compound	symmetry	case	method	computed E<sub>g</sub> [eV]
NiAuSn4	P4/mmm	(101) surface, 7.4 Å film	HSE	0.0
RhMnTe	F-43m, cubic	(110) face, 10.7 Å thick	PBEsol+DMFT	0.0
Sn<sub>2</sub>IrRhBa	P4/nmm, tetragonal	-	r2SCAN+SOC	0.0
Cd<sub>2</sub>PdK<sub>2</sub>Cl<sub>8</sub>	C2/m, monoclinic	-	GGA-PBEsol	1.7